Calculated properties

[r2SCAN+rVV10] Zn2AuGaTe4 [#112]: magnetic moment = 0.00 μB per atom
[DFT (PBEsol)] defect pyrochlore sodium antimonate: magnetic moment = 0.00 μB per atom